LiNiO2 (C2/c); r2SCAN+U; density: 4.86 g/cm³; energy above competing phases: 15 meV/atom; vs experiment: LiNiO2 (R-3m): density = 4.78 g/cm³
AgNOF₄ (P2₁/m, No. 11); r2SCAN; density: 3.63 g/cm³; energy above competing phases: 25 meV/atom; cohesive energy: 2.88 eV/atom
hexagonal indium manganite (P6₃cm, No. 185); r2SCAN; density: 6.29 g/cm³; energy above competing phases: -9 meV/atom; cohesive energy: 4.80 eV/atom
Mn3Ni24Ge4Sb (Pm-3m); r2SCAN; density: 9.11 g/cm³; cohesive energy: 4.54 eV/atom; states at Fermi level: 0.60 per eV per atom
SrSc₂SiO₆ (Cmc2₁, No. 36); r2SCAN; density: 3.92 g/cm³; energy above competing phases: 98 meV/atom; cohesive energy: 6.62 eV/atom
Sr₄ON₂ (Cmc2₁, No. 36); r2SCAN+rVV10; density: 4.75 g/cm³; energy above competing phases: 62 meV/atom; cohesive energy: 4.22 eV/atom
Cr3Pt4Ga (Cmmm); r2SCAN; density: 14.40 g/cm³; energy above competing phases: 8 meV/atom; cohesive energy: 5.03 eV/atom; states at Fermi level: 0.54 per eV per atom
ScSb₃S₆ (Pmn2₁, No. 31); r2SCAN+rVV10; density: 4.29 g/cm³; energy above competing phases: 46 meV/atom; cohesive energy: 3.85 eV/atom
cupric chromate (CuCrO₄) (Cmcm, No. 63); r2SCAN; density: 4.28 g/cm³; energy above competing phases: 11 meV/atom; cohesive energy: 4.56 eV/atom
Zn₃InN₃ (Cmc2₁, No. 36); r2SCAN; density: 6.22 g/cm³; energy above competing phases: 11 meV/atom; cohesive energy: 3.06 eV/atom
In₂RuO₆ (Pbcn, No. 60); r2SCAN; density: 6.56 g/cm³; energy above competing phases: 70 meV/atom; cohesive energy: 4.49 eV/atom; states at Fermi level: 0.10 per eV per atom
CaAuAs (P6₃/mmc, No. 194); r2SCAN+rVV10; density: 7.85 g/cm³; cohesive energy: 4.01 eV/atom; states at Fermi level: 0.029 per eV per atom
Pd₅Si₂F₂ (P2₁, No. 4); r2SCAN; density: 7.20 g/cm³; energy above competing phases: 82 meV/atom; cohesive energy: 4.78 eV/atom; states at Fermi level: 0.23 per eV per atom
LaYTe₄ (P4mm, No. 99), without spin polarization; r2SCAN+rVV10; density: 6.72 g/cm³; cohesive energy: 4.59 eV/atom; states at Fermi level: 0.167 per eV per atom
Hf₃In₂Ga (Pbcm, No. 57); r2SCAN; density: 11.19 g/cm³; energy above competing phases: 36 meV/atom; cohesive energy: 4.79 eV/atom; states at Fermi level: 0.45 per eV per atom
AlMo4N5 (Pm); r2SCAN; density: 8.23 g/cm³; energy above competing phases: 69 meV/atom; states at Fermi level: 0.28 per eV per atom
rock-salt MgSe (Fm-3m), no spin; r2SCAN; density: 4.19 g/cm³; cohesive energy: 3.58 eV/atom; vs experiment: MgSe (phase not stated): cohesive energy = 662 kJ/mol (heats of formation); MgSe (rock salt, Fm-3m): density = 4.2 g/cm³
LuYMn₄ (F-43m, No. 216); r2SCAN; density: 6.84 g/cm³; energy above competing phases: 4 meV/atom; cohesive energy: 3.66 eV/atom; states at Fermi level: 0.61 per eV per atom
Hf₂B (P-3m1, No. 164); r2SCAN; density: 12.47 g/cm³; energy above competing phases: 45 meV/atom; cohesive energy: 6.79 eV/atom; states at Fermi level: 0.64 per eV per atom
BaAg₂MnO₆ (Pnma, No. 62); r2SCAN; density: 5.49 g/cm³; energy above competing phases: 123 meV/atom; cohesive energy: 4.07 eV/atom
CrRu (Pmma, No. 51); PBEsol; density: 10.25 g/cm³; energy above competing phases: 110 meV/atom; states at Fermi level: 1.52 per eV per atom
Ca₅CAs₂ (P-62m, No. 189); r2SCAN; density: 2.72 g/cm³; energy above competing phases: 117 meV/atom; cohesive energy: 3.79 eV/atom; states at Fermi level: 0.12 per eV per atom
Pt2ZrSe4 (R-3m); r2SCAN+rVV10; density: 8.53 g/cm³; energy above competing phases: 59 meV/atom; cohesive energy: 4.99 eV/atom; states at Fermi level: 0.34 per eV per atom
Cr₇MnSi₁₆ (P4/mmm, No. 123); r2SCAN; density: 5.18 g/cm³; energy above competing phases: 10 meV/atom; cohesive energy: 4.52 eV/atom; states at Fermi level: 0.03 per eV per atom